formula  case  theory  remark  polarization switching barrier starting from the polar form [meV per 5-atom cell]
single quintuple layer of AlInSe$_{3}$ in the α-In$_{2}$Se$_{3}$ type with Se-Al-Se-In-Se atomic sheets from the bottom  the polar form is the one with its fourfold metal below, uniform polarization reversal at fixed lattice  RPA@PBEsol on r2SCAN+rVV10 geometries  not checked against measurements; not at this method's own saddle  212.01